crystal; space group; system; method; result
NbWO4; Cmmm; +2.25% uniaxial strain parallel to [001]; GGA-PBE; "lattice parameter along the a axis 6.997 angstrom; length of lattice vector b 7.057 angstrom; unit cell dimension c 2.861 angstrom; ρ 8.011 g/cm3; average nearest-neighbor distance 2.010 angstrom; shortest W nearest-neighbour distance 1.974 angstrom"
L12 Ni3Ge; Pm-3m; -; CHGNet 0.3.0 (machine-learned potential); bulk modulus B0 183 GPa
Cr3GaN; Pm-3m; cell parameters taken from Co3GaN; LAK; "electronic density of states near the Fermi level (within about 0.2 eV) 0.556 states/eV per atom; spin polarization near the Fermi level -29.81 %; max. atomic spin moment ms 2.210 Bohr magnetons"
In2PAs; P-4m2; strained +4.5% in shear between [110] and [001]; GGA-PBE; "energy relative to the unstrained structure 6.188 meV/atom; shear stress σs 1.609 GPa"